r²SCAN predicts that monoclinic S4SeSr6Te [C2/m] (pressurized to 0.5 GPa) has a calculated smallest direct gap of 2.851 eV.
r²SCAN gives NaCuIn2Se4 [C2] a density of 4.801 g/cm³ and a mean distance to the nearest neighbour of 2.531 Å.
LDA gives tetragonal intermetallic Cr2NiAu [P4/mmm] a magnetocrystalline anisotropy per volume (positive for an easy axis) of 1.270 MJ/m³, an orbital moment of the most magnetic element of 0.000 μB, a Poisson's ratio (Hill average) of 0.271, a longitudinal speed of sound in a polycrystal of 5.524 km/s, a transverse speed of sound in a polycrystal of 3.096 km/s and an elastic Debye temperature of 444.8 K.
HSE06+BSE predicts that MgGeO3 [P21/m] (-1.5% uniaxial strain along [010]) has a binding energy of the lowest direct exciton of 0.730 eV, an energy of the lowest bright exciton of 4.772 eV and a refractive index at 589 nm with excitons of 1.798. In experiments on unstrained MgGeO3 (phase not stated), the refractive index is 1.741 (at 589 nm, least principal value).
r2SCAN+rVV10 gives rhombohedral cadmium lanthanum manganese oxide CdLa2MnO6 [R3] (R3 configuration, 57% heteroatomic pairs) (remark: doubtful) a hole mass (harmonic mean over directions) of 3.174 m_e.
Stillinger-Weber (force field) gives Cd3Hg2S4Te [Imm2] a shear modulus (Hill average) of 28.27 GPa, a Young's modulus (Hill average) of 73.09 GPa, a Poisson's ratio (Hill average) of 0.292, a longitudinal speed of sound in a polycrystal of 3.934 km/s, a transverse speed of sound in a polycrystal of 2.131 km/s and an elastic Debye temperature of 237.4 K.
r2SCAN+D3(BJ) predicts that tetragonal magnesium tin oxide MgSn5O6 [P4mm] (-1% (001) biaxial strain) has a volume of 17.1 Å³ per atom.
LDA predicts that trigonal CHf4NSi2 [P-3m1] has a density of states within about 0.2 eV of the Fermi level of 0.348 states/eV per atom.
LDA gives monoclinic AgH4C2N3S2 [P21/c] a mean electron effective mass of 3.30 electron masses.
HSE predicts that monoclinic magnesium gallium phosphide Mg3Ga2P4 [C2/c] (pressurized to 6 GPa) has a lattice constant a of 11.83 Å, a lattice constant b of 8.435 Å, a lattice constant c of 6.611 Å, a density of 3.385 g/cm³, a mean distance to the nearest neighbour of 2.395 Å and a mean distance from the Ga site to its 4 nearest neighbours of 2.340 Å.
HSE gives Sn3Ge4Si3 [Imm2] (+0.75% biaxial strain in the (001) plane) a calculated band gap of 0.65 eV.
rigid-ion Morse (force field) predicts that cubic tin oxide SnO2 [Fd-3m] (shear strain of +3% between the [110] and [001] directions) has an energy relative to the unstrained cell of 3.131 meV/atom and a shear stress of 2.220 GPa.
MACE-MPA-0 (machine-learned potential) gives tetragonal calcium zirconium lead oxide CaZrPb2O6 [P4mm] (remark: doubtful: it relaxed to a cell whose proportions differ from the given one's by over 8%) a lowest optical phonon at the zone centre (negative if imaginary) of -63.76 cm⁻¹.
LDA predicts that NiC2N2SeS [Cm] (spins parallel) has a largest spin moment on one atom of 1.192 μB.
r²SCAN predicts that monoclinic cadmium iodide CdI3 [C2] has a hole mass (harmonic mean over directions) of 1.480 m_e.
rev-vdW-DF2 gives Sb2As2Te3 [Pm] a density of states within about 0.4 eV of the Fermi level of 0.187 states/eV per atom.
r²SCAN predicts that YSc2Ga2N5 [R3m] has a mean electron effective mass of 0.35 electron masses.
r²SCAN predicts that L11 CuPt has a density of states within about 0.2 eV of the Fermi level of 0.390 states/eV per atom and a mean Fermi velocity of 7.998 10⁵ m/s.
r2SCAN+D3(BJ) gives monoclinic platinum palladium sulfide Pt5PdS12 [C2/m] (uniaxial [100] strain of +0.8%) (remark: doubtful) a hole mass (harmonic mean over directions) of 1.676 m_e.
HSE predicts that orthorhombic zirconium aluminum nitride Zr3AlN [Cmcm] (uniaxial [010] strain of +1%) has a density of states within about 0.2 eV of the Fermi level of 0.390 states/eV per atom.
GGA-PBEsol gives orthorhombic intermetallic CoRhPt4 [Cmmm] a net magnetic moment of 0.56 μB per atom.
HSEsol gives rhombohedral lithium ytterbium oxide LiYbO2 [R-3m] a mean electron effective mass of 0.73 electron masses.
rev-vdW-DF2 gives trigonal Mo2Se2TaTe4 [P3m1] a formation energy of -0.39 eV per atom.
r²SCAN gives tetragonal barium hafnium selenide Ba2HfSe4 [I4/mmm] a volume of 31.1 Å³ per atom.